DFT results

Compound; Space group; Case; Theory; Remark; Result
copper; #225; pair of substitutional Al and F atoms on the Cu sublattice, 108-site supercell, 4.05 Å apart, on lattice sites 3.57 Å apart, sharing no host neighbours; DFT-r2SCAN; -; "minimum F-Cu distance 2.22 Å; off-center displacement of F 0.49 Å"
clean Co(0001); -; "Si atom (in C6H15NSi; bonded to H and N, and to 3 Co of the surface) of reacted SiH3(NiPr2) (split into C6H15NSi (on Co) and 2 × H (on Co)), coverage 1.19 per nm²"; r2SCAN+rVV10; other products may be lower; "silicon–hydrogen bond length 1.68 Å; silicon–nitrogen bond length 1.69 Å; closest Si–Co contact distance to the surface 2.20 Å; longest Si–Co(surf) bond length 2.29 Å; vertical position with respect to the top non-H surface atom prior to adsorption 1.8 Å"
*SiClF → *SiCl + *F on Mo3Si(110) (Si-terminated); -; -; rev-vdW-DF2; this method missed its lab check; intrinsic activation energy of the surface step, from the adsorbed reactant 0.69 eV
a-InGaZnO (In:Ga:Zn = 1:1:2) with one O atom replaced by Cl; -; at an O site originally bonded to Zn at 1.97 Å, In at 2.12 Å, In at 2.17 Å, In at 2.30 Å, Fermi level at the conduction band minimum, against ½Cl2 and ½O2; HISS; "a learned potential made the glass; not checked against measurements; one site in one model; includes a lasting rearrangement of the glass"; "E_f (q = +1) 2.56 eV; E_f (q = -1) 1.91 eV"
F on O's site in amorphous InGaZnO4 (cooled at 3 K/ps); -; at an O site originally bonded to Zn at 2.02 Å, In at 2.07 Å, Zn at 2.10 Å, In at 2.12 Å; DFT-r2SCAN; "a learned potential made the glass; not checked against measurements; one site in one model"; "O vacancy filling energy relative to ½F2 (q = 0 empty, q = +1 filled, E_F at the CBM, negative if exothermic) -4.44 eV; O vacancy filling energy relative to ½F2 (q = +2 empty, q = +1 filled, E_F at the CBM, negative if exothermic) -4.43 eV"
ZB indium monophosphide; -; Fe incorporated on the In sublattice, neutral, 5 unpaired electrons; DFT-r2SCAN; -; isotropic on-site force constant of Fe 8.4 eV/Å²
gallium mononitride; #186; N-site Si at the (0001) ESF, charge -1; PBEsol on r2SCAN geometries; not checked against measurements; "dopant segregation energy at the site closest to the fault plane, taken from the side of the polar fault with the lower dopant energy, negative values meaning segregation is favored -0.004 eV; dopant segregation energy at the most favorable site near the fault, taken from the side of the polar fault with the lower dopant energy, negative values meaning segregation is favored -0.041 eV"
fluorinated monoclinic HfO2(-111), with 18.3 F per nm²; -; "band of the Hf-F stretch of F bonded to two Hf (mixed with the antisymmetric Hf-F stretch of F bonded to three Hf; skeletal bend at Hf bonded to five F and three O; 6 modes per cell), 1.3 nm² cell"; DFT-PBEsol; -; average length of the stretching bonds 2.009 Å
aqueous Si etch reaction in which water assisted by NH2(CH2)2NH2 splits the Si-Si bond of the model cluster Si(SiH3)F2-SiH3; -; 3 further explicit waters, etchant at 1 mol/L, associative path; LC-ωPBE-D3(BJ)/SMD//B3LYP-D4; this method missed its lab check; "Gibbs free energy of the reactant complex relative to the separated reactants at 25 °C 24.0 kJ/mol; activation free energy ΔG‡ from the isolated reactants to TS1 at 25 °C (H transfer with formation of the Si-O bond) 28.2 kJ/mol; Gibbs free energy of the first intermediate (adduct) relative to the separated reactants at 25 °C -35.5 kJ/mol; G(INT2, adduct) − G(separated reactants) at 25 °C -14.7 kJ/mol; Gibbs energy of the third transition state relative to the separated reactants (Si-Si breaks, 25 °C) 13.7 kJ/mol; free energy of the third intermediate, with the bond cleaved and a new group attached to the centre, with respect to the isolated reactants at 25 °C -3.2 kJ/mol"
FeSi-type ruthenium monosilicide; -; Ni at an interstitial site; DD-RSH-CAM; "a lower state may be missing; a further charge may be stable; this method missed its lab check"; maximum stable charge state 1 e
gas-phase reaction CdH2 → Cd + H2; -; -; ωB97M-V//PBE0-D3(BJ); "not checked against measurements; unsure, as CCSD(T) disagrees"; "reaction enthalpy ΔH_r at T = 298 K -38.6 kJ/mol; Gibbs free energy of reaction at 298 K and 1 bar -65 kJ/mol; Gibbs free energy of reaction at 500 K and 1 bar -84 kJ/mol; Gibbs free energy of reaction at 700 K and 1 bar -103 kJ/mol"
HfSiO4; I41/amd; F on O's site, in its lowest form at each charge; DD-r2SCAN; "a doubtful state; not checked against measurements"; "lowest of the three principal elastic dipole components, charge -1, Fermi level pinned to the VBM (positive = lattice dilation) 3.1 eV; middle eigenvalue of the elastic dipole tensor, charge state -1, E_F at the valence band maximum (positive for lattice expansion) 4.7 eV; largest principal value of the elastic dipole tensor in charge state -1 with the Fermi level at the VBM (positive for lattice expansion) 17.5 eV"